Compound	Symmetry	Case	Theory	Remark	Calculated bandgap energy [eV]
PbSnSSe	P4/mmm, #123	-	RPBE	-	0.0
Mg2SnGeO6	R3, #146	-	B3LYP+D3(BJ)	-	5.0
CoPd3GeSi3	Pm, #6	under biaxial strain of -1% in the (001) plane	PBE	-	0.0
Sr2TiN2Br2	I4/mmm, #139	-	PBEsol	doubtful: the gap is so narrow that the bands may be crossed or inverted	0.1